| compound | space group | system | theory | remark | result | expt. |
|---|---|---|---|---|---|---|
| palladium lead arsenide Pd5PbAs | P4/mmm | -2.4% (001) biaxial strain | OFR2 | - | reflectance (589 nm) 64.29 %; refractive index at 589 nm 2.870; imaginary refractive index (589 nm) 4.143; refractive index at 193 nm 1.464; imaginary refractive index (193 nm) 1.794 | - |
| cesium zinc bismuth phosphide Cs2Zn2BiP | P-6m2 | - | DFT-PBEsol | - | reflectance (589 nm) 35.36 %; refractive index at 589 nm 3.458; imaginary refractive index (589 nm) 1.235; refractive index at 193 nm 1.166; imaginary refractive index (193 nm) 1.572 | - |
| chalcopyrite CuAlS2 | - | - | HSE06+BSE | - | reflectance (589 nm) 19.37 %; refractive index at 589 nm 2.572 | refractive index = 2.4 (chalcopyrite) |
| VBBiO | P4/nmm | - | TM | - | reflectance (589 nm) 66.92 %; refractive index at 589 nm 3.643; imaginary refractive index (589 nm) 4.742; refractive index at 193 nm 0.839; imaginary refractive index (193 nm) 1.691 | - |
| Nb-Ag compound NbAg3 | P4/nmm | -1% [001] uniaxial strain | r2SCAN-L | - | reflectance (589 nm) 68.72 %; refractive index at 589 nm 2.050; imaginary refractive index (589 nm) 4.112; refractive index at 193 nm 0.931; imaginary refractive index (193 nm) 1.710 | - |
| V6GeGa | Pm-3 | 6 GPa | DFT-r2SCAN | - | reflectance (589 nm) 60.75 %; refractive index at 589 nm 3.777; imaginary refractive index (589 nm) 3.959; refractive index at 193 nm 1.534; imaginary refractive index (193 nm) 1.955 | - |
| Zr2TiPd2Ni2As4 | Pm | - | mTASK | - | reflectance (589 nm) 51.93 %; refractive index at 589 nm 3.613; imaginary refractive index (589 nm) 2.964; refractive index at 193 nm 1.909; imaginary refractive index (193 nm) 1.932 | - |
| Rb-Al-Pb-Sn compound Rb2Al2PbSn | P4mm | using the Rb2In2PbSn cell parameters | DFT-PBEsol | doubtful | reflectance (589 nm) 39.63 %; imaginary refractive index (589 nm) 2.065 | - |
| W-Ru-Cu compound WRuCu | I4mm | - | DFT-r2SCAN | - | reflectance (589 nm) 55.90 %; refractive index at 589 nm 4.117; imaginary refractive index (589 nm) 3.341; refractive index at 193 nm 1.450 | - |
| Cd2HgSSe2 | P-3m1 | - | WC | - | reflectance (589 nm) 37.72 %; refractive index at 589 nm 3.925; imaginary refractive index (589 nm) 0.976; refractive index at 193 nm 1.127; imaginary refractive index (193 nm) 1.674 | - |
| silver germanide Ag3Ge | Pmmn | - | DFT-r2SCAN | - | reflectance (589 nm) 62.44 %; refractive index at 589 nm 3.351; imaginary refractive index (589 nm) 4.093; refractive index at 193 nm 1.004; imaginary refractive index (193 nm) 1.667 | - |
| cadmium mercury magnesium selenide CdHg3MgSe5 | Imm2 | 3 GPa | DFT-PBEsol | - | reflectance (589 nm) 31.37 %; refractive index at 589 nm 3.319; refractive index at 193 nm 2.188; imaginary refractive index (193 nm) 1.701 | - |
| Hf-Al-Ga compound Hf6AlGa | P-6m2 | - | DFT-PBEsol | - | reflectance (589 nm) 54.02 %; refractive index at 589 nm 3.249; refractive index at 193 nm 1.430; imaginary refractive index (193 nm) 2.201; frequency of the lowest Γ-point optical mode (negative values denote imaginary frequencies) 74.71 cm-1 | - |
| HfNbSi4C6 | Cm | - | DFT-PBEsol | - | reflectance (589 nm) 33.68 %; refractive index at 589 nm 3.676; imaginary refractive index (589 nm) 0.554; refractive index at 193 nm 2.217; imaginary refractive index (193 nm) 1.663 | - |
| yttrium palladium selenide YPd5Se | P4/mmm | -1.5% [001] uniaxial strain | DFT-PBEsol | - | reflectance (589 nm) 54.48 %; refractive index at 589 nm 3.056; imaginary refractive index (589 nm) 3.226; refractive index at 193 nm 1.436; imaginary refractive index (193 nm) 1.732 | - |
| Zr-Au-Al compound Zr2AuAl3 | R-3m | - | SOGGA11 | - | reflectance (589 nm) 52.47 %; refractive index at 589 nm 3.324; imaginary refractive index (589 nm) 3.046; refractive index at 193 nm 1.179; imaginary refractive index (193 nm) 2.506 | - |